* CClBrI + F channel of gas-phase CFClBrI dissociation: B2GP-PLYP-D3(BJ)//ωB97X-D3(BJ) (remark: not checked against measurements) bond dissociation energy at 0 K 4.28 eV
* aqueous oxidation of the Si-H bond of Si(OSiH3)3-H (a cluster model of silicon's native oxide) by H2O2 with H3O⁺, 1 mol dm⁻³ preassociated etchant, 3 further water molecules treated explicitly, oxidation in more than one elementary step: LC-ωPBE-D3(BJ)/SMD//B3LYP-D4 (remark: this method missed its lab check) Gibbs free energy barrier at 25 °C (largest rise from the reactants or any preceding minimum) 133.4 kJ/mol, base-10 logarithm of the per-bond Eyring rate in s⁻¹ at 25 °C and a pre-associated etchant concentration of 1 mol L⁻¹ -10.6
* gas-phase reaction CH3CHNH → CH3CN + H2: transition-state theory on ωB97M-V//PBE0-D3(BJ) with Lindemann falloff (remark: this method missed its lab check on main-group rates) log10 k (s⁻¹) at 300 °C in 100 Pa N2 -22.0
* clean Si(100)-p(2×2) with buckled dimers, band of the symmetric Si-C stretch of CH3 bonded to Si (one mode per cell) at the reacting site after the step SiMe3(NMe2) → SiMe3* + NMe2*, slab model with a cell area of 1.2 nm²: rev-vdW-DF2 (remark: not checked against measurements; the product may have lower forms) absolute IR intensity A per cell (E-field perpendicular to the surface) 3.2 km/mol
* amorphous SiO2 film surface with an areal OH density of 4.1/nm², reaction CoCp(CO)2 → Co(C5H5)(CO)* + CO (CoCp(CO)2 = dicarbonyl(cyclopentadienyl)cobalt), 1.45 nm² periodic slab, gas held at 10 Pa: transition-state theory on r2SCAN+rVV10 (remark: this method missed its lab check on sticking probabilities; one patch of a glass that a learned potential made; the slab has a lower form; with estimated vibrations) log10 of the pre-exponential factor for the reaction from the adsorbed state in s⁻¹ at 250 °C 13.4, log10 k_fwd (k_fwd in s⁻¹, adsorbed reactant) at 250 °C -7.6
* gaseous PCl(NCO), name: chloro(isocyanato)phosphorus: ωB97M-V//ωB97X-D3(BJ) (remark: not checked against measurements) EA_adiab 1.67 eV
* gaseous InCl3(AsH3), name: (arsine)trichloroindium: B2GP-PLYP-D3(BJ)//ωB97X-D3(BJ) (remark: not checked against measurements) ionization energy without geometry relaxation 10.74 eV, VEA 0.53 eV, adiabatic electron affinity (AEA) with the anion as a loose complex of fragments 1.90 eV, VDE (anion optimizes to a loose complex of fragments) 3.48 eV
* solid Al2(NEt2)2(tBu)Cl3, molecular crystal, space group P21/c, 4 formula units per primitive cell, hypothetical packing copied from the Ga analogue: PBE0-D4//rev-vdW-DF2 (remark: the same calculation in rev-vdW-DF2 missed its lab check on differences between like compounds) static-lattice sublimation energy 107.0 kJ/mol, ΔH_sub(298 K) estimated as ΔE_static − 2RT 102.0 kJ/mol, D4 term of the sublimation energy excluding zero-point and thermal effects 113.8 kJ/mol
* Sc-rich antiphase boundary on (1 0 1) with displacement vector 1/2[1 -1 0] in L12 Al3Sc: PBEsol + Landauer transport (remark: the same calculation in r2SCAN missed its lab check on pure metals' clean boundaries) area-normalized resistance 1.34 fΩ m², average electron reflection coefficient 43.4 %, Landauer conductance per unit area 0.3249 ×10¹⁵ S/m²
* Y-doped wurtzite AlN with Y on 33.3% of cation sites, (0001) layer biaxially strained by +2%, one Al32Y16N48 quasirandom cell, no configurational averaging: r2SCAN+rVV10 volume per cation site 25.51 Å3, c/a 1.482, average internal cell parameter u, in units of c 0.4031, average in-plane stress (positive = tensile, negative = compressive) 5.0 GPa
* electron-impact fragmentation of SiF2BrI gas into the cation SiFBrI⁺ and the atomic anion F⁻: CCSD(T)//ωB97X-D3(BJ) (remark: not checked against measurements) thermochemical reaction threshold ΔE(0 K) 10.93 eV
* Mn(CO)4(NO) in solid form, C2/c molecular crystal with 2 formula units in the primitive unit cell: rev-vdW-DF2 (remark: this method missed its lab check on differences between like compounds; melting and decomposition are ignored; this method overstates metal-organics' vapor pressures, on average over tenfold; the crystal's bond lengths may be wrong, to judge by measurements; this functional's sublimation energies depend on the pseudopotentials) decimal logarithm of the saturated vapour pressure in Pa at -125 °C -3.2, decimal logarithm of the saturated vapour pressure in Pa at -75 °C 1.5, decimal logarithm of the saturated vapour pressure in Pa at -25 °C 4.3, decimal logarithm of the saturated vapour pressure in Pa at 25 °C 6.1, sublimation point at 1 Torr 208 K
* OH-covered monoclinic HfO2(-111) (2.3 terminal OH nm⁻², 2.3 bridging OH nm⁻²), band of the O-H stretch of OH bonded to Hf (2 modes per cell) at the reacting site before the step Mo(CO)6 → Mo(CO)5* + CO, slab model with a cell area of 1.3 nm²: PBEsol (remark: not checked against measurements) absolute IR intensity A per cell (E-field perpendicular to the surface) 21 km/mol
* peroxide center from intrinsic hole trapping (q = +2) in InGaZnO4 quenched to the amorphous state at 270 K/ps, avg. of sites at the VB top: HSE06 (relaxed in HSE06) (remark: a learned potential made the glass; not checked against measurements, and a related check on crystals missed; the sites that gave a value needn't be typical) effective two-electron correlation energy (U_eff) -0.27 eV
* wurtzite GaN with Ca on 25% of the cation sites and Sn on 25% of the cation sites, stress-free, one quasi-random Ga24Ca12Sn12N48 cell, single domain: r²SCAN (remark: the same calculation in r2SCAN+rVV10 missed its lab check; the gap is narrow, which makes responses unsure) d33 9.4 pm/V, d31 -4.3 pm/V, d15 -5.2 pm/V, effective piezoelectric coefficient d33,f of a clamped film along c 5.63 pm/V
* gas-phase reaction La(iBu)3 → LaH(iBu)2 + Me2C=CH2: CCSD(T)//PBE0-D3(BJ) (remark: not checked against measurements; the saddle lies below the separated products) enthalpy of activation at 298 K (one step) 69.8 kJ/mol
* pristine Cu(111), C atom (in C6H16NSi; bonded to H, N and 2 C; one of 2 alike) of reacted SiH3(NiPr2) (split into C6H16NSi (on Cu) and H (on Cu)), surface concentration Γ = 1.14 nm⁻²: PBEsol ΔSCF on r2SCAN+rVV10 geometries (remark: its lab check passed, but had no case like this; other products may be lower; the hole is probably overscreened in this small cell; a charge-transfer final state, so the main line may lie higher) C 1s binding energy (referenced to the Fermi level, calibrated to one measured line) 286.07 eV
* elementary step CCHC(O)CHCCHC* + * → CCHCCHCO* + CHC* on Ru(0001): harmonic transition-state theory on r2SCAN+rVV10//rev-vdW-DF2 (remark: the same calculation in rev-vdW-DF2 missed its lab check on barriers) log10 k_fwd (s⁻¹) at 200 °C 1.4, log10 k_fwd (s⁻¹) at 300 °C 3.6, log10 k_fwd (s⁻¹) at 400 °C 5.1, log10 of the reverse rate constant in s⁻¹ at 300 °C, per site at unit coverages 3.0
* Pt(CH3)2Cp adsorbed on Si-terminated PtSi(011) (axes b < a < c): rev-vdW-DF2 q_Bader(ads) -1.16 e, ΔΦ (after minus before adsorption) at one adsorbate per 1.58 nm² -0.51 eV, ω_max of the adsorbate (harmonic) 3101 cm⁻¹
* amorphous indium-zinc oxide (1:1 In:Zn), O atom (neighbours Zn at 1.92 Å (which has 4 O), Zn at 1.92 Å (4 O), In at 2.24 Å (5 O), In at 2.44 Å (6 O)), quenched structure 2, no defects, broadening of 1 eV, energy axis shifted so the ZnO peak matches experiment: r2SCAN with half a core hole (remark: not checked against measurements; a learned potential made the glass) O K-edge XANES peak height (absolute cross section, peak 1 of 2) 1.09 Mb, cross section at the 2nd of 2 maxima in the O K-edge NEXAFS 0.52 Mb
* Al(CH3)2Cl2* → Al(CH3)Cl2* + CH3* on Al-terminated Al3Ti(110): harmonic transition-state theory on optB88-vdW//rev-vdW-DF2 (remark: the same calculation in rev-vdW-DF2 missed its lab check on barriers) log10 k_fwd (s⁻¹) at 200 °C 2.1, log10 k_fwd (s⁻¹) at 300 °C 4.1, log10 k_fwd (s⁻¹) at 400 °C 5.4, log10 of the reverse rate constant in s⁻¹ at 300 °C, per site at unit coverages 1.6
* 4H-carborundum (#186), Sn_{Si} center, Wyckoff 2b site, 4-fold coordinated by C, mean neighbour distance 1.89 Å: HSE06 only thermodynamically stable charge state 0.00 e
* bare Al(111) surface, etch step SF6(g) → 3 F (each on 1 Al) + SF3 (near the surface, with no covalent bond to it), where the SF3 is held as a cation (SF6 breaking its S-F bond), in-plane supercell area: 1.10 nm2: r2SCAN+rVV10 change in zero-point energy on adsorption, before reaction 0 eV, zero-point contribution to the reaction energy, referenced to the separated reactants and taken to the product -0.15 eV
* N⁺ fragment ion production via e⁻ + CF3CN → CF3C + N⁺ + 2e⁻ in the gas phase, parent molecule: trifluoroacetonitrile: B2GP-PLYP-D3(BJ)//ωB97X-D3(BJ) (remark: this method's mean absolute error is over its lab check's limit) thermochemical reaction threshold ΔE(0 K) 23.74 eV
* amorphous In-Ga-Zn oxide (In:Ga:Zn = 5:1:6), O atom (bonded to 1 In, 1 Ga and 1 Zn; 3.23 Å from the defect) at interstitial H (charge -1; as H on metal; nearest metals Ga at 1.6 Å, Ga at 2.4 Å, Zn at 2.4 Å, Zn at 2.9 Å and In at 3.2 Å): r²SCAN (remark: not checked against measurements; a learned potential made the glass; usually not the lowest form at this charge; without the cell's charged background, about 0.2 eV higher per unit of positive charge; with the core hole its sign may differ) O 1s BE shift (initial state only) vs. mean O BE of the defect-free film -0.23 eV, initial-state O 1s core-level binding energy shift relative to the same atom in the defect-free structure -0.08 eV
* zinc blende AlN with Zn on 6.25% of the cation sites and compensating vacancies on 2.08% of the N sites, stress-free, one quasi-random Al45Zn3N47 cell: r2SCAN+rVV10 mean Al charge state from Bader partitioning, positive for electron loss 2.49 e, mean Zn charge state from Bader partitioning, positive for electron loss 1.00 e, mean N charge state from Bader partitioning, positive for electron loss -2.45 e
* substrate-free Hf0.5Zr0.5O2 film with a thickness of 6 cation layers, cut parallel to the (100) plane of the polar Pca21 crystal, polar axis c, Hf and Zr in alternate planes, 1×2 cell, bare, doped with 1 Ti for Hf per 51 Å² cell, dopants in the second cation layer at the face with the lower vacuum level before doping: one-shot HSE06 on r2SCAN+rVV10 orbitals and geometries (remark: the same calculation in r2SCAN+rVV10 missed its lab check; the doped film is only metastable with the dopants in the middle) energy change on moving Ti from the slab centre to this site (negative if favourable) 0.009 eV per Ti
* homogeneous gas reaction SiH2I2 + SiCl2 → SiHCl2SiHI2 (bond insertion): ωB97M-V//ωB97X-D3(BJ) H(products) − H(reactants) at 298 K -131.0 kJ/mol, Gibbs free energy change for the reaction at 100 °C and 1 bar -67.5 kJ/mol, Gibbs free energy change for the reaction at 200 °C and 1 bar -49.4 kJ/mol, Gibbs free energy change for the reaction at 300 °C and 1 bar -31.3 kJ/mol, Gibbs free energy change for the reaction at 400 °C and 1 bar -13.2 kJ/mol
* gaseous BiCl2, name: bismuth dichloride: binary-encounter-Bethe (BEB) theory on Hartree-Fock orbitals with an ωB97M-V threshold (remark: not checked against measurements) maximum total electron-impact ionization cross section 10.9 Å², incident electron energy at maximum ionization cross section 62 eV
* copper dialuminide (#140), unsupported (110) film with a thickness of 3.11 nm, made, 29 atomic planes, both surfaces truncated at the Al plane 1.35 Å above the next Al plane: PBEsol on rescaled r2SCAN geometries (remark: this method missed its lab check on elements' work functions) work function Φ 4.45 eV
* reaction 9 Cu(P(CH3)3)Cp(g) + 13 Al(CH3)3(g) → Cu9Al4(s) + 9 AlCp(g) + 9 P(CH3)3(g) + 39 CH3(g): RPBE//rev-vdW-DF2 (remark: this method missed its lab check, putting depositions too far uphill) reaction energy (electronic) 65.61 eV, reaction free energy at 200 °C with each gas at 1 bar 39.97 eV, reaction free energy at 300 °C with each gas at 1 bar 35.45 eV, reaction free energy at 400 °C with each gas at 1 bar 31.01 eV
* isolated neutral K–Pb atom pair, most stable electronic state found, E = 0 for the dissociated atoms: scalar-relativistic MP2 (remark: not checked against measurements) pair interaction energy at an interatomic distance of 0.4 Å 4188.1 eV, pair interaction energy at an interatomic distance of 0.45 Å 2975.9 eV, pair interaction energy at an interatomic distance of 0.6 Å 1246.1 eV, pair interaction energy at an interatomic distance of 0.7 Å 738.1 eV, pair interaction energy at an interatomic distance of 0.8 Å 451.4 eV, pair interaction energy at an interatomic distance of 0.9 Å 287.8 eV